Simulation summary

We ran B2GP-PLYP-D3(BJ)//ωB97X-D3(BJ) on gaseous RuS3 (name: ruthenium trisulfide) (remark: not checked against measurements; the double hybrid and the other functionals disagree) and found that its adiabatic ionization energy (the cation is rearranged) is 9.33 eV. We ran PBE0-D3(BJ)//ωB97X-D3(BJ) on gaseous GeFI3 (name: fluorotriiodogermane) (remark: not checked against measurements) and found that its adiabatic ionization energy is 9.36 eV and its adiabatic electron affinity is 2.59 eV. When gaseous CH3C(CH2)C(O)OCH2 is calculated with ωB97M-V//ωB97X-D3(BJ) (remark: not checked against measurements; a structure keeps a stray imaginary mode), the adiabatic ionization energy is 7.03 eV. When gaseous BBr3(SMe2) (name: tribromo(dimethyl sulfide)boron) is calculated with PBE0-D3(BJ)//ωB97X-D3(BJ) (remark: not checked against measurements; DFT may falsely share the charge between the ion's pieces), the adiabatic ionization energy (the cation is in loosely held pieces) is 8.80 eV.